First-principles data

Formula	Symmetry	System	Method	Result
Sc2Se2Te	Immm	+1.5% biaxial strain in the (100) plane	DFT (r2SCAN)	ΔE vs. the undeformed cell 3.827 meV/atom; average in-plane stress (tensile positive) 1.544 GPa
Br6 Ca2 Pb1	C2/m	(001) plane strained biaxially by +1.2%	rVV10	ΔE vs. the undeformed cell 0.952 meV/atom; average in-plane stress (tensile positive) 0.374 GPa
Mg5 O6 Zn1	R32	biaxially strained by +1% in the (0001) plane, cell otherwise fixed	DFT (r2SCAN)	ΔE vs. the undeformed cell 1.985 meV/atom; average in-plane stress (tensile positive) 3.150 GPa
B2AsN	P-4m2	+1% biaxial strain in the (001) plane	rev-vdW-DF2	ΔE vs. the undeformed cell 2.591 meV/atom; average in-plane stress (tensile positive) 4.131 GPa
Ba4CaTe5	I4/mmm	+1.6% biaxial strain in the (110) plane	DFT (r2SCAN)	ΔE vs. the undeformed cell 5.163 meV/atom; average in-plane stress (tensile positive) 1.178 GPa
Ga3P2As	P3m1	+1.5% biaxial strain in the (0001) plane	GFN1-xTB (tight binding)	ΔE vs. the undeformed cell 4.251 meV/atom; average in-plane stress (tensile positive) 1.938 GPa
TlInZnSiTe4	I222	+1.5% uniaxial strain along [100], other dimensions held	DFT (r2SCAN)	ΔE vs. the undeformed cell 1.337 meV/atom; uniaxial stress (tension positive) 0.915 GPa
F6 Sr1 Ti1	R-3m	(0001) plane strained biaxially by -1.5%	DFT (r2SCAN)	ΔE vs. the undeformed cell 2.939 meV/atom; average in-plane stress (tensile positive) -2.560 GPa